Na2NpO4 (Pbam): theory against experiment

Formation energy
- calculated, r²SCAN: -2.679 eV/atom
- calculated, r2SCAN+U: -2.628 eV/atom
- experiment: -1763.8 kJ/mol, or -2.6115 eV/atom (formation enthalpy, α, 298.15 K)